crystal & space group & method & remark & enthalpy of formation [eV atom⁻¹] \\
\hline
Ag$_8$SeF$_6$ & R$\bar{3}$ & MS1 & doubtful: it includes the strain energy of another functional's geometry & -0.74 \\
BaCu$_2$Ga$_2$ & I4/mmm & revTPSS & doubtful: it includes the strain energy of another functional's geometry & -0.16 \\
PbSi$_2$Ge$_3$ & P3m1 & HSE06 hybrid DFT & - & 0.21 \\
ScCd$_2$ & P6/mmm & DFT (PBEsol) & - & -0.28 \\
Ag$_2$ZnPbTe$_4$ & I$\bar{4}$ & r2SCAN meta-GGA & - & -0.23 \\
Au$_2$AgCu & P4/mmm & PET-MAD-S 1.6 (machine-learned potential) & - & -0.05 \\
SrGaSn$_3$ & I4mm & DFT (PBEsol) & - & -0.32 \\
ZnAlSbTe & R3m & DFT (PBEsol) & - & -0.25 \\